## 4H-SiC in P6_3mc, S–F complex (S_{C}–F_{i}), 4H polytype, charge -1, on the C site with 4 Si at 1.88 to 1.90 Å, atom: S with 4 Si at 2.20 to 2.30 Å and 1 F at 2.32 Å, part of the defect
PBEsol ΔSCF on r2SCAN geometries results
remark: such values missed their lab check, which had only other elements
S 2p core-level binding energy shift relative to substitutional S on the C site in charge state +2: -1.88 eV

## wurtzite AlN in P6_3mc, Ge–S complex (Ge_{Al}–S_{N}), charge 0, atom: S with 3 Al at 2.22 to 2.25 Å and 1 Ge at 2.49 Å, part of the defect
HSE06 ΔSCF on r2SCAN geometries results
remark: such values missed their lab check, which had only other elements
S 2p core-level binding energy shift relative to substitutional S on the N site in charge state +1: -0.75 eV

## amorphous HfO2/monolayer WS2 stack, S atom (bonded to 3 W at 2.37 to 2.38 Å; 3.2 Å from the defect's centre; 1.4 Å into the monolayer WS2 from the other interface) at an S vacancy (charge -1; spin moment 1 μB; 1.5 Å into the monolayer WS2 from the interface) in a stack
HSE06 ΔSCF on HSE06+D3(BJ) geometries results
remark: atoms' shifts narrowly missed their lab check; one small model of the interface; the mean of any spin-split line
S 2p core-level shift relative to the same atom in the defect-free structure: -0.55 eV

## zinc-blende ZnS in F-43m, vacancy of S next to a vacancy of S, charge -2, atom: S with 4 Zn at 2.30 to 2.86 Å, 3.6 Å from the defect
r2SCAN ΔSCF results
remark: such values missed their lab check, which had only other elements
ΔBE(S 2p) vs. defect-free bulk: -1.09 eV
initial-state term of ΔE_B(S 2p) (defective minus perfect crystal): -1.00 eV
final-state term of the S 2p CLS (referenced to the defect-free bulk): -0.09 eV

## amorphous Al2O3/monolayer MoS2 stack, S atom (bonded to 3 Mo at 2.38 to 2.39 Å; 3.1 Å from the defect's centre; 1.6 Å into the monolayer MoS2 from the interface) at S on O's site (charge 0; 1.0 Å into the amorphous Al2O3 from the interface) in a stack
PBEsol ΔSCF on HSE06+D3(BJ) geometries results
remark: atoms' shifts narrowly missed their lab check; one small model of the interface
S 2p core-level shift relative to the same atom in the defect-free structure: -0.08 eV
S 2p ΔBE, initial-state part (with defect minus without, same atom): -0.07 eV
ΔE_B^final(S 2p), screening term only, vs. the same atom without the defect: -0.01 eV

## amorphous HfO2/monolayer MoS2 stack, S atom (bonded to 3 Mo at 2.35 to 2.36 Å; 3.2 Å from the defect's centre; 1.5 Å into the monolayer MoS2 from the other interface) at an S vacancy (charge 0; 1.5 Å into the monolayer MoS2 from the interface) in a stack
HSE06 ΔSCF on HSE06+D3(BJ) geometries results
remark: atoms' shifts narrowly missed their lab check; one small model of the interface
S 2p core-level shift relative to the same atom in the defect-free structure: -0.06 eV

## c-BN, C–S complex (C_{N}–S_{N}), charge 0, atom: S with 4 B at 1.78 to 1.79 Å, part of the defect
r2SCAN ΔSCF results
remark: such values missed their lab check, which had only other elements
S 2p core-level binding energy shift relative to substitutional S on the N site in charge state +1: -0.83 eV
initial-state component of the S 2p XPS chemical shift, referenced to sulfur substituting for nitrogen in the +1 charge state: -0.81 eV
final-state contribution to the S 2p core-level shift relative to S on the N site in charge state +1: -0.02 eV

## baddeleyite-type HfO2, S–Sn complex (S_{O}–Sn_{Hf}), charge -2, on the O site with 3 Hf at 2.04 to 2.14 Å, atom: S with 4 Hf at 2.38 to 3.13 Å, 1 Sn at 2.65 Å and 8 O at 2.65 to 3.04 Å, part of the defect
PBEsol ΔSCF on r2SCAN geometries results
remark: such values missed their lab check, which had only other elements
S 2p core-level binding energy shift relative to substitutional S on the O site in charge state 0: -0.50 eV